An O atom (bonded to 3 In and 1 Ga; 3.74 Å from the defect) at interstitial H (charge -1; as a hydroxyl; nearest metals In at 2.6 Å, In at 2.6 Å, In at 3.0 Å, In at 3.0 Å and Ga at 3.2 Å) in a-InGaO (In:Ga = 3:1) was studied in LAK on r2SCAN geometries (remark: such values missed their lab check; a learned potential made the glass; it may ionize in a larger cell; metals trap two of the electrons, and in HSE06 such forms are almost never as stable as charge +1; includes a lasting rearrangement of the glass), where its ¹⁷O quadrupole coupling C_Q (eQV_zz/h) equals -2.64 MHz.
Within LAK on r2SCAN geometries, an O atom (bonded to 2 In and 2 Zn; 3.34 Å from the defect) at an O vacancy (charge +2; the missing O was bonded to 2 In and 2 Zn; nearest metals Zn at 1.7 Å, In at 2.2 Å, In at 2.3 Å, Zn at 2.9 Å and Zn at 3.2 Å) in amorphous In-Zn oxide (In:Zn = 1:2) (remark: such values missed their lab check; a learned potential made the glass) is found to have a ¹⁷O quadrupole coupling C_Q (eQV_zz/h) of 1.69 MHz.
An O atom (bonded to 1 In and 3 Ga; 3.33 Å from the defect) at interstitial H (charge +1; as a hydroxyl; nearest metals Zn at 2.4 Å, Ga at 2.6 Å, In at 2.7 Å, Ga at 2.9 Å and Ga at 3.3 Å) in amorphous multicomponent oxide with In, Ga and Zn cations in a mole ratio of 1:4:1 was studied in HSE06 on r2SCAN geometries (remark: such values missed their lab check; a learned potential made the glass), where its ¹⁷O quadrupole coupling C_Q (eQV_zz/h) equals -1.96 MHz.
Within LAK on r2SCAN geometries, an O atom (bonded to 3 In; 3.65 Å from the defect) at an O vacancy (charge +2; the missing O was bonded to 2 In, 1 Ga and 1 Zn; nearest metals Zn at 2.3 Å, In at 2.5 Å, In at 2.7 Å, Ga at 2.9 Å and In at 3.1 Å) in amorphous In-Ga-Zn oxide (In:Ga:Zn = 3:1:1) (remark: such values missed their lab check; a learned potential made the glass) is found to have a ¹⁷O quadrupole coupling C_Q (eQV_zz/h) of 4.25 MHz.
An O atom (bonded to 1 In and 3 Zn; 3.92 Å from the defect) at interstitial H (charge +1; as a hydroxyl; nearest metals In at 2.7 Å, Zn at 2.7 Å, Zn at 2.8 Å, In at 2.8 Å and In at 2.9 Å) in amorphous In-Ga-Zn oxide (In:Ga:Zn = 4:1:1) was studied in LAK on r2SCAN geometries (remark: such values missed their lab check; a learned potential made the glass), where its ¹⁷O quadrupole coupling C_Q (eQV_zz/h) equals 3.32 MHz.
Within LAK on r2SCAN geometries, an O atom (bonded to 2 Ga and 2 Zn at 1.96 to 2.07 Å) in a-GaZnO (Ga:Zn = 5:1) (defect-free, melt-quenched sample 4) (remark: such values missed their lab check; a learned potential made the glass; the sign means little, as η is near 1) is found to have a ¹⁷O quadrupole coupling C_Q (eQV_zz/h) of -1.79 MHz.
Within HSE06 on r2SCAN geometries, an O atom (bonded to 3 Ga; 2.76 Å from the defect) (the lower in coupling of 2 such) at an O vacancy holding one H (charge +1; as H on metal; the missing O was bonded to 3 Ga; nearest metals Ga at 1.9 Å, Ga at 2.2 Å, Ga at 2.6 Å, Ga at 2.7 Å and Ga at 2.9 Å) in am-Ga2O3 (remark: such values missed their lab check; a learned potential made the glass) is found to have a ¹⁷O quadrupole coupling C_Q (eQV_zz/h) of 4.76 MHz.
An O atom (bonded to 2 Ga and 2 Zn; to 2 Ga and 1 Zn without the defect; 2.57 Å from the defect) at an O vacancy (charge +2; the missing O was bonded to 2 Ga and 1 Zn; nearest metals Ga at 2.0 Å, Ga at 2.3 Å, Zn at 2.5 Å, Ga at 3.1 Å and Ga at 3.4 Å) in a-GaZnO (Ga:Zn = 2:1) was studied in LAK on r2SCAN geometries (remark: such values missed their lab check; a learned potential made the glass; includes a lasting rearrangement of the glass; the sign means little, as η is near 1), where its ¹⁷O quadrupole coupling C_Q (eQV_zz/h) equals 2.82 MHz.
Within HSE06 on r2SCAN geometries, an O atom (of a hydroxyl; neighbours Zn at 1.94 Å (which has 4 O), Zn at 2.03 Å (4 O), In at 2.49 Å (4 O); H at 0.979 Å; 0.98 Å from the defect) at interstitial H (charge -1; as a hydroxyl; nearest metals Zn at 2.3 Å, Zn at 2.4 Å, In at 3.0 Å, Ga at 3.0 Å and In at 3.0 Å) in amorphous InGaZnO4 (cooled at 270 K/ps) (remark: such values missed their lab check; a learned potential made the glass; metals trap two of the electrons, and in HSE06 such forms are almost never as stable as charge +1) is found to have a ¹⁷O quadrupole coupling C_Q (eQV_zz/h) of -5.52 MHz and an electric-field-gradient (EFG) asymmetry η of 0.34.
An O atom (bonded to 1 Ga and 2 Zn; to 2 Ga and 2 Zn without the defect; 2.58 Å from the defect) at an O vacancy (charge +2; the missing O was bonded to 1 In, 2 Ga and 1 Zn; nearest metals In at 1.9 Å, Ga at 2.2 Å, Zn at 2.2 Å, Ga at 2.3 Å and Zn at 2.9 Å) in amorphous multicomponent oxide with In, Ga and Zn cations in a mole ratio of 2:1:1 was studied in LAK on r2SCAN geometries (remark: such values missed their lab check; a learned potential made the glass), where its ¹⁷O quadrupole coupling C_Q (eQV_zz/h) equals 2.73 MHz.
An O atom (bonded to 4 In; 3.84 Å from the defect) at interstitial H (charge -1; as a hydroxyl; nearest metals In at 2.4 Å, In at 2.7 Å, In at 2.7 Å, In at 3.3 Å and In at 3.4 Å) in amorphous In-Zn oxide (In:Zn = 2:1) was studied in HSE06 on r2SCAN geometries (remark: such values missed their lab check; a learned potential made the glass; it may ionize in a larger cell; metals trap two of the electrons, and in HSE06 such forms are almost never as stable as charge +1), where its ¹⁷O quadrupole coupling C_Q (eQV_zz/h) equals -0.53 MHz.
An O atom (bonded to 2 In and 1 Ga at 1.82 to 2.35 Å) in a-InGaO (In:Ga = 2:1) (defect-free, melt-quenched sample 8) was studied in LAK on r2SCAN geometries (remark: such values missed their lab check; a learned potential made the glass), where its ¹⁷O quadrupole coupling C_Q (eQV_zz/h) equals -3.54 MHz.
An O atom (bonded to 2 In, 1 Ga and 1 Zn; 2.64 Å from the defect) at interstitial H (charge +1; as a hydroxyl; nearest metals In at 2.7 Å, Zn at 2.9 Å, In at 3.0 Å, Zn at 3.0 Å and In at 3.0 Å) in amorphous multicomponent oxide with In, Ga and Zn cations in a mole ratio of 2:2:1 was studied in HSE06 on r2SCAN geometries (remark: such values missed their lab check; a learned potential made the glass; includes a lasting rearrangement of the glass; the sign means little, as η is near 1), where its ¹⁷O quadrupole coupling C_Q (eQV_zz/h) equals 2.13 MHz.
Within DFT-r2SCAN, an O atom (bonded to 1 In and 2 Ga; 3.66 Å from the defect) at an O vacancy (charge +2; the missing O was bonded to 3 Ga; nearest metals Ga at 1.8 Å, Ga at 2.1 Å, Ga at 2.8 Å, In at 3.1 Å and Ga at 3.5 Å) in amorphous In-Ga oxide (In:Ga = 1:2) (remark: such values missed their lab check; a learned potential made the glass) is found to have a ¹⁷O quadrupole coupling C_Q (eQV_zz/h) of -3.61 MHz and an electric-field-gradient (EFG) asymmetry η of 0.81.
An O atom (bonded to 1 In and 3 Zn; 3.36 Å from the defect) at interstitial H (charge +1; as a hydroxyl; nearest metals Zn at 2.3 Å, Zn at 2.3 Å, Zn at 2.6 Å, In at 2.6 Å and In at 2.8 Å) in a-InZnO (In:Zn = 1:1) was studied in LAK on r2SCAN geometries (remark: such values missed their lab check; a learned potential made the glass), where its ¹⁷O quadrupole coupling C_Q (eQV_zz/h) equals -1.87 MHz.
Within DFT-r2SCAN, an O atom (of a hydroxyl; neighbours Zn at 2.06 Å (which has 4 O), In at 2.17 Å (6 O), In at 2.36 Å (4 O); H at 0.993 Å; 0.99 Å from the defect) at interstitial H (charge -1; as a hydroxyl; nearest metals In at 2.6 Å, Zn at 2.6 Å, Zn at 2.6 Å, In at 2.7 Å and In at 2.8 Å) in amorphous multicomponent oxide with In, Ga and Zn cations in a mole ratio of 2:1:2 (remark: such values missed their lab check; a learned potential made the glass; it may ionize in a larger cell; metals trap two of the electrons, and in HSE06 such forms are almost never as stable as charge +1) is found to have a ¹⁷O quadrupole coupling C_Q (eQV_zz/h) of -4.60 MHz and an electric-field-gradient (EFG) asymmetry η of 0.66.
An O atom (bonded to 1 In and 3 Zn; 3.72 Å from the defect) at interstitial H (charge +1; as a hydroxyl; nearest metals Zn at 2.4 Å, Ga at 2.4 Å, In at 2.4 Å, In at 2.5 Å and Zn at 2.6 Å) in amorphous multicomponent oxide with In, Ga and Zn cations in a mole ratio of 5:1:3 was studied in LAK on r2SCAN geometries (remark: such values missed their lab check; a learned potential made the glass), where its ¹⁷O quadrupole coupling C_Q (eQV_zz/h) equals 2.18 MHz.
Within LAK on r2SCAN geometries, an O atom (bonded to 1 In, 2 Ga and 1 Zn; to 2 Ga and 1 Zn without the defect; 2.90 Å from the defect) at interstitial H (charge +1; as a hydroxyl; nearest metals Zn at 2.4 Å, Zn at 2.4 Å, Zn at 2.5 Å, In at 2.7 Å and Zn at 2.8 Å) in amorphous multicomponent oxide with In, Ga and Zn cations in a mole ratio of 1:1:2 (remark: such values missed their lab check; a learned potential made the glass; includes a lasting rearrangement of the glass; the sign means little, as η is near 1) is found to have a ¹⁷O quadrupole coupling C_Q (eQV_zz/h) of -2.84 MHz.
An O atom (bonded to 3 In and 1 Zn at 1.94 to 2.26 Å) in amorphous multicomponent oxide with In, Ga and Zn cations in a mole ratio of 2:3:1 (defect-free, melt-quenched sample 3) was studied in LAK on r2SCAN geometries (remark: such values missed their lab check; a learned potential made the glass), where its ¹⁷O quadrupole coupling C_Q (eQV_zz/h) equals -0.92 MHz.
An O atom (bonded to 4 Zn; 3.32 Å from the defect) at an O vacancy with one H 2.6 Å away (charge +1; as H on metal; the missing O was bonded to 1 In and 3 Zn; the metals nearest to the vacant site are Zn at 2.4 Å, Zn at 2.6 Å, Zn at 2.7 Å, In at 2.9 Å and Zn at 3.1 Å) in a-InZnO (In:Zn = 1:5) was studied in HSE06 on r2SCAN geometries (remark: such values missed their lab check; a learned potential made the glass; includes a lasting rearrangement of the glass), where its ¹⁷O quadrupole coupling C_Q (eQV_zz/h) equals 2.55 MHz.
An O atom (bonded to 4 Zn; 2.60 Å from the defect) at interstitial H (charge -1; as H on metal; nearest metals Zn at 1.7 Å, Ga at 1.9 Å, Zn at 2.1 Å, Ga at 2.4 Å and Zn at 2.9 Å) in amorphous multicomponent oxide with In, Ga and Zn cations in a mole ratio of 1:3:6 was studied in LAK on r2SCAN geometries (remark: such values missed their lab check; a learned potential made the glass; usually not the lowest form at this charge), where its ¹⁷O quadrupole coupling C_Q (eQV_zz/h) equals 1.36 MHz.
Within DFT-r2SCAN, an O atom (bonded to 2 Ga and 1 Zn; 2.91 Å from the defect) at interstitial H (charge +1; as a hydroxyl; nearest metals Zn at 2.3 Å, Zn at 2.5 Å, Ga at 2.6 Å, Zn at 2.8 Å and Ga at 2.9 Å) in amorphous Ga-Zn oxide (Ga:Zn = 1:2) (remark: such values missed their lab check; a learned potential made the glass; includes a lasting rearrangement of the glass) is found to have a ¹⁷O quadrupole coupling C_Q (eQV_zz/h) of 4.62 MHz and an electric-field-gradient (EFG) asymmetry η of 0.21.
An O atom (bonded to 3 In and 1 Zn; 3.41 Å from the defect) at an O vacancy (charge +2; the missing O was bonded to 1 In, 1 Ga and 1 Zn; nearest metals Zn at 1.8 Å, Ga at 2.0 Å, In at 2.6 Å, In at 3.3 Å and In at 3.4 Å) in amorphous multicomponent oxide with In, Ga and Zn cations in a mole ratio of 3:1:2 was studied in HSE06 on r2SCAN geometries (remark: such values missed their lab check; a learned potential made the glass; the structure isn't a minimum in HSE06), where its ¹⁷O quadrupole coupling C_Q (eQV_zz/h) equals 4.24 MHz.
Within DFT-r2SCAN, an O atom (bonded to 2 In and 2 Zn; 2.50 Å from the defect) at an O vacancy holding two H (charge +2; as one H on metal and a hydroxyl; the missing O was bonded to 4 In; nearest metals In at 2.2 Å, In at 2.2 Å, In at 2.5 Å, Zn at 3.0 Å and In at 3.1 Å) in amorphous multicomponent oxide with In, Ga and Zn cations in a mole ratio of 2:1:3 (remark: such values missed their lab check; a learned potential made the glass; includes a lasting rearrangement of the glass) is found to have a ¹⁷O quadrupole coupling C_Q (eQV_zz/h) of -2.16 MHz and an electric-field-gradient (EFG) asymmetry η of 0.60.
Within HSE06 on r2SCAN geometries, an O atom (neighbours Zn at 1.90 Å (which has 4 O), Zn at 1.92 Å (4 O), Zn at 1.93 Å (4 O), In at 2.58 Å (6 O); 2.68 Å from the defect) at interstitial H (charge -1; as H on metal; nearest metals Zn at 1.7 Å, In at 2.0 Å, Zn at 2.8 Å, In at 3.3 Å and Zn at 3.4 Å) in amorphous multicomponent oxide with In, Ga and Zn cations in a mole ratio of 1:1:4 (remark: such values missed their lab check; a learned potential made the glass; usually not the lowest form at this charge; the sign means little, as η is near 1) is found to have a ¹⁷O quadrupole coupling C_Q (eQV_zz/h) of 2.58 MHz and an electric-field-gradient (EFG) asymmetry η of 0.90.
An O atom (bonded to 1 In and 2 Ga; 2.54 Å from the defect) at an O vacancy with one H 3.3 Å away (charge -1; as H on metal; the missing O was bonded to 1 In and 2 Ga; the metals nearest to the vacant site are In at 1.5 Å, Ga at 1.7 Å, Ga at 2.7 Å, Ga at 3.5 Å and In at 3.7 Å) in a-InGaO (In:Ga = 1:1) was studied in DFT-r2SCAN (remark: such values missed their lab check; a learned potential made the glass; metals trap two of the electrons, and in HSE06 such forms are almost never as stable as charge +1), where its ¹⁷O quadrupole coupling C_Q (eQV_zz/h) equals 5.45 MHz and its electric-field-gradient (EFG) asymmetry η equals 0.48.
An O atom (bonded to 1 Ga and 3 Zn; 3.06 Å from the defect) at an O vacancy (charge +2; the missing O was bonded to 4 Zn; nearest metals Zn at 1.8 Å, Zn at 2.1 Å, Zn at 2.4 Å, Zn at 2.5 Å and Ga at 3.0 Å) in amorphous Ga-Zn oxide (Ga:Zn = 1:1) was studied in DFT-r2SCAN (remark: such values missed their lab check; a learned potential made the glass), where its ¹⁷O quadrupole coupling C_Q (eQV_zz/h) equals -3.78 MHz and its electric-field-gradient (EFG) asymmetry η equals 0.41.
Within DFT-r2SCAN, an O atom (neighbours Ga at 1.89 Å (which has 4 O), Zn at 1.97 Å (3 O), Zn at 2.06 Å (4 O), Zn at 2.28 Å (5 O); 2.22 Å from the defect) at an O vacancy (charge +2; the missing O was bonded to 4 Zn; nearest metals Zn at 2.1 Å, Zn at 2.4 Å, Zn at 2.6 Å, Zn at 3.0 Å and Ga at 3.2 Å) in a-GaZnO (Ga:Zn = 1:5) (remark: such values missed their lab check; a learned potential made the glass; includes a lasting rearrangement of the glass) is found to have a ¹⁷O quadrupole coupling C_Q (eQV_zz/h) of 2.72 MHz and an electric-field-gradient (EFG) asymmetry η of 0.33.
An O atom (bonded to 3 In; 3.01 Å from the defect) at interstitial H (charge +1; as a hydroxyl; nearest metals Zn at 2.4 Å, Ga at 2.4 Å, In at 2.6 Å, In at 2.6 Å and In at 2.7 Å) in amorphous In-Ga-Zn oxide (In:Ga:Zn = 1:2:1) was studied in DFT-r2SCAN (remark: such values missed their lab check; a learned potential made the glass), where its ¹⁷O quadrupole coupling C_Q (eQV_zz/h) equals 5.10 MHz and its electric-field-gradient (EFG) asymmetry η equals 0.71.
Within LAK on r2SCAN geometries, an O atom (bonded to 3 In and 1 Ga; 3.60 Å from the defect) at an O vacancy holding one H (charge +1; as H on metal; the missing O was bonded to 2 Ga and 1 Zn; nearest metals Ga at 1.8 Å, Zn at 1.9 Å, Ga at 2.8 Å, Ga at 3.2 Å and In at 3.5 Å) in amorphous multicomponent oxide with In, Ga and Zn cations in a mole ratio of 10:1:1 (remark: such values missed their lab check; a learned potential made the glass) is found to have a ¹⁷O quadrupole coupling C_Q (eQV_zz/h) of -2.36 MHz.
Within r2SCAN with semicore states, an O atom (bonded to 3 Ga at 1.87 to 1.96 Å) in a-InGaO (In:Ga = 1:5) (defect-free, melt-quenched sample 7) (remark: such values missed their lab check; a learned potential made the glass; the sign means little, as η is near 1) is found to have a ¹⁷O quadrupole coupling C_Q (eQV_zz/h) of 4.50 MHz.
Within LAK on r2SCAN geometries, an O atom (bonded to 2 In and 3 Zn; to 1 In and 3 Zn without the defect; 3.10 Å from the defect) at interstitial H (charge -1; as a hydroxyl; nearest metals Zn at 2.2 Å, Zn at 2.4 Å, Zn at 2.5 Å, Zn at 2.5 Å and Zn at 2.6 Å) in a-InZnO (In:Zn = 1:3) (remark: such values missed their lab check; a learned potential made the glass; it may ionize in a larger cell; metals trap two of the electrons, and in HSE06 such forms are almost never as stable as charge +1) is found to have a ¹⁷O quadrupole coupling C_Q (eQV_zz/h) of -2.39 MHz.